DFT results

When neutral interstitial carbon (C_i) in Ca2AgAl7 in P4mm (40-atom supercell) is calculated with BEEF-vdW, the electronic density of states near the Fermi level (within about 0.4 eV) is 0.316 states/eV per atom. When a neutral vacancy on the tin sublattice (VSn) in SnSi5CGe5 in Pmm2 (48-atom supercell, referenced to the pure elements) is calculated with HSE06 (remark: doubtful: it includes the strain energy of another functional's geometry), the defect formation energy is 0.22 eV. We ran PBEsol on the (100) surface of YMnPdSi2 in I-4m2 (4.0 Å film) and found that its E_surf is 1.93 J m⁻². We ran r2SCAN on the (101) surface of MgLa2P2 in P4/mbm (10.6 Å film) and found that its conduction band minimum below the vacuum level is 2.97 eV.